First-principles data

gas-phase dissociative electron attachment e⁻ + SiMeBr3 → SiMeBr2⁻ + Br | r2SCAN-D4//ωB97X-D3(BJ) (remark: not checked against measurements) | thermochemical threshold energy at 0 K 1.68 eV
gas-phase dissociative electron attachment e⁻ + GeH3(SMe) → GeH3 + SMe⁻ | r2SCAN-D4//ωB97X-D3(BJ) (remark: not checked against measurements) | thermochemical threshold energy at 0 K 1.31 eV
formation of the GaF⁺/OH⁻ ion pair in electron collisions with free GaF(OH) molecules | PBE0-D3(BJ)//ωB97X-D3(BJ) (remark: not checked against measurements) | thermochemical threshold energy at 0 K 10.80 eV
gas-phase ion-pair formation e⁻ + WOF4(NHMe2) → WOF3(NHMe2)⁺ + F⁻ + e⁻ | B2GP-PLYP-D3(BJ)//ωB97X-D3(BJ) (remark: not checked against measurements) | thermochemical threshold energy at 0 K 8.72 eV
process GeCl2I(g) + e⁻ → GeClI(g) + Cl⁺(g) + 2e⁻ | r2SCAN-D4//ωB97X-D3(BJ) (remark: not checked against measurements) | thermochemical threshold energy at 0 K 15.30 eV
gas-phase dissociative electron attachment e⁻ + BMe2(OMe) → BMe2⁻ + OCH3 | B2GP-PLYP-D3(BJ)//ωB97X-D3(BJ) (remark: not checked against measurements) | thermochemical threshold energy at 0 K 5.85 eV
Cl⁻ + GaH2⁺ ion-pair channel of gas-phase GaH2Cl under electron impact | r2SCAN-D4//ωB97X-D3(BJ) (remark: not checked against measurements) | thermochemical threshold energy at 0 K 8.13 eV
the gas-phase dissociative ionization e⁻ + SiEt(NMe2) → SiEt⁺ + NMe2 + 2 e⁻ | CCSD(T)//ωB97X-D3(BJ) (remark: not checked against measurements) | thermochemical threshold energy at 0 K 10.88 eV
the gas-phase dissociative electron attachment e⁻ + Hmmp → mmp + H⁻, parent molecule: 1-methoxy-2-methyl-2-propanol, mmp: 1-methoxy-2-methyl-2-propoxyl radical | ωB97M-V//ωB97X-D3(BJ) (remark: not checked against measurements) | thermochemical threshold energy at 0 K 3.73 eV
Cl⁻ + SnF2Cl⁺ ion-pair channel of gas-phase SnF2Cl2 under electron impact | r2SCAN-D4//ωB97X-D3(BJ) (remark: not checked against measurements) | thermochemical threshold energy at 0 K 9.53 eV
gas-phase dissociative ionization e⁻ + Mo(MeCp)(CO)2(NO) → Mo(MeCp)(CO)(NO) + CO⁺ + 2 e⁻ | ωB97M-V//ωB97X-D3(BJ) (remark: not checked against measurements) | thermochemical threshold energy at 0 K 16.24 eV
gas-phase dissociative ionization e⁻ + Co(MeCp)2 → Co(MeCp)⁺ + MeCp + 2 e⁻ | PBE0-D3(BJ)//ωB97X-D3(BJ) (remark: not checked against measurements) | thermochemical threshold energy at 0 K 10.02 eV
gas-phase dissociative ionization e⁻ + Cu(OMe)2 → Cu(OMe) + OCH3⁺ (rearranged) + 2 e⁻ | r2SCAN-D4//ωB97X-D3(BJ) (remark: not checked against measurements; the double hybrid and the other functionals disagree) | thermochemical threshold energy at 0 K 10.46 eV
gas-phase ion-pair formation e⁻ + TiEtCl3 → TiEtCl2⁺ + Cl⁻ + e⁻ | B2GP-PLYP-D3(BJ)//ωB97X-D3(BJ) (remark: not checked against measurements) | thermochemical threshold energy at 0 K 8.33 eV
H⁻ + B(AsH3)⁺ ion-pair channel of gas-phase BH(AsH3) under electron impact | r2SCAN-D4//ωB97X-D3(BJ) (remark: not checked against measurements; a ground state's spin is unsure; a species has a lower, rearranged form; the neutral has a lower form) | thermochemical threshold energy at 0 K 10.24 eV
gas-phase dissociative electron attachment e⁻ + GaCl2(dmp) → GaCl2⁻ + dmp, dmp: 3-dimethylaminopropyl | r2SCAN-D4//ωB97X-D3(BJ) (remark: not checked against measurements) | thermochemical threshold energy at 0 K 0.96 eV
gas-phase DEA reaction TaHCl + e⁻ → TaH⁻ + Cl | r2SCAN-D4//ωB97X-D3(BJ) (remark: not checked against measurements; a ground state's spin is unsure) | thermochemical threshold energy at 0 K 4.22 eV
gas-phase ion-pair formation e⁻ + Ru(allyl)(CO)3 → Ru(allyl)(CO)2⁻ + CO⁺ + e⁻ | B2GP-PLYP-D3(BJ)//ωB97X-D3(BJ) (remark: not checked against measurements) | thermochemical threshold energy at 0 K 13.14 eV
the gas-phase ion-pair formation e⁻ + AlMe(iPr) → Al(iPr)⁺ + CH3⁻ + e⁻ | PBE0-D3(BJ)//ωB97X-D3(BJ) (remark: not checked against measurements) | thermochemical threshold energy at 0 K 9.13 eV
the gas-phase ion-pair formation e⁻ + AlH(NHMe) → AlH⁻ + NHMe⁺ (rearranged) + e⁻ | r2SCAN-D4//ωB97X-D3(BJ) (remark: not checked against measurements) | thermochemical threshold energy at 0 K 8.67 eV
the gas-phase dissociative ionization e⁻ + Ir(Me-amd)(cod) → Ir(Me-amd)⁺ + cod + 2 e⁻, Me-amd: N,N'-dimethylacetamidinato, cod: 1,5-cyclooctadiene | PBE0-D3(BJ)//ωB97X-D3(BJ) (remark: not checked against measurements) | thermochemical threshold energy at 0 K 11.04 eV
gas-phase DEA reaction MoH2Cl2 + e⁻ → MoH2Cl + Cl⁻ | PBE0-D3(BJ)//ωB97X-D3(BJ) (remark: not checked against measurements) | thermochemical threshold energy at 0 K 0.44 eV
the gas-phase dissociative ionization e⁻ + HfCl3(OEt) → HfCl3 + OEt⁺ (rearranged) + 2 e⁻ | r2SCAN-D4//ωB97X-D3(BJ) (remark: not checked against measurements) | thermochemical threshold energy at 0 K 11.62 eV
gas-phase dissociative ionization e⁻ + Sc(SiMe3)Cl2 → Sc(SiMe3)Cl + Cl⁺ + 2 e⁻ | r2SCAN-D4//ωB97X-D3(BJ) (remark: not checked against measurements) | thermochemical threshold energy at 0 K 18.31 eV
gas-phase dissociative ionization e⁻ + Cu(NHMe) → Cu + NHMe⁺ (rearranged) + 2 e⁻ | PBE0-D3(BJ)//ωB97X-D3(BJ) (remark: not checked against measurements) | thermochemical threshold energy at 0 K 8.08 eV
gas-phase dissociative ionization e⁻ + Cu(OMe) → Cu + OCH3⁺ (rearranged) + 2 e⁻ | r2SCAN-D4//ωB97X-D3(BJ) (remark: not checked against measurements) | thermochemical threshold energy at 0 K 9.89 eV
gas-phase electron-impact dissociative ionization e + SiCl3I → SiCl2I⁺ + Cl + 2e | r2SCAN-D4//ωB97X-D3(BJ) (remark: not checked against measurements) | thermochemical threshold energy at 0 K 12.11 eV
gas-phase dissociative ionization e⁻ + nPrCHO → CH3CH2CH2CO + H⁺ + 2 e⁻, parent molecule: butanal | r2SCAN-D4//ωB97X-D3(BJ) | thermochemical threshold energy at 0 K 17.21 eV
gas-phase electron-impact dissociative ionization W(CF3)Cl5 + e⁻ → CF3⁺ + WCl5 + 2e⁻ | PBE0-D3(BJ)//ωB97X-D3(BJ) (remark: not checked against measurements) | thermochemical threshold energy at 0 K 9.87 eV
process RuH3(g) + e⁻ → RuH2(g) + H⁺(g) + 2e⁻ | r2SCAN-D4//ωB97X-D3(BJ) (remark: not checked against measurements) | thermochemical threshold energy at 0 K 16.23 eV
gas-phase ion-pair formation e⁻ + GeMeBr → GeMe⁺ + Br⁻ + e⁻ | ωB97M-V//ωB97X-D3(BJ) (remark: not checked against measurements) | thermochemical threshold energy at 0 K 7.16 eV
the gas-phase ion-pair formation e⁻ + SeBr3 → SeBr2⁺ + Br⁻ + e⁻ | r2SCAN-D4//ωB97X-D3(BJ) (remark: not checked against measurements) | thermochemical threshold energy at 0 K 6.53 eV